DFT results

Compound & Space group & Case & Theory & Remark & Result & experimental value \\
\hline
GaAl2As3 & P3m1 & neutral As vacancy (next to 3 Al and 1 Ga), under +1% of biaxial strain in the (0001) plane ({111} on the underlying cubic axes), 54-atom cell & DFT (PBEsol) & doubtful & net spin moment of the cell 0.500 μB; largest spin moment on one atom 0.029 μB & - \\
YGa₂ & P6/mmm & - & r2SCAN meta-GGA & - & calculated band gap 0.00 eV & band gap 0 eV (C32, a metal, no gap) \\
Nb₂MoN₃ & P6̄m2 & - & DFT (PBEsol) & - & lattice constant a 2.911 Å; lattice constant c 8.499 Å & - \\
InGaScN₃ & P2₁ & - & B3LYP & - & calculated band gap 3.88 eV & - \\
WMo₂S₆ & - & neutral Mo_W defect in a sheet, 36-atom simulation cell, with respect to the elemental phases & PET-OMat-S (machine-learned potential) & - & formation energy -0.20 eV & - \\
ZrNb₂CN₂ & I4/mmm & neutral N_C defect, 30-atom simulation cell, with respect to the elemental phases & PET-OMat-S (machine-learned potential) & - & formation energy -1.26 eV & - \\
Hf₂TiC₃ (101̄0) & P3̄m1 & film thickness 11.2 Å & r2SCAN meta-GGA & doubtful: it includes the strain energy of another functional's geometry & surface energy 4.12 J/m2 & - \\
Sc3Zn2InO8 & Cm & neutral Sc vacancy (site 1 of 3), 28-atom cell & DFT (PBEsol) & - & mean outward shift of the defect site's first shell of neighbours 0.238 Å; largest shift of a host atom 0.679 Å & - \\
PtNiAl₃ & - & (112̄0)-oriented film, approximately 8 Å thick, with Co on the outermost Al sites & r2SCAN meta-GGA & - & density of states within about 0.2 eV of the Fermi level 0.492 states/eV per atom; spin polarisation near the Fermi level -37.25 %; largest spin moment on one atom 2.049 μB & - \\
Al2NP & R3m & (11-20) surface, 3.4 Å film & DFT (PBEsol) & - & surface energy 0.53 J/m2 & - \\
Hg & Im-3m & (001) surface, 7.6 Å film & WC & - & electron affinity 4.64 eV & - \\
Sb₂STe₂ & R3m & neutral V_Sb defect (3-fold site), 35-atom simulation cell, with respect to the elemental phases & PET-OMat-S+D3(BJ) (machine-learned potential) & - & formation energy 1.09 eV & - \\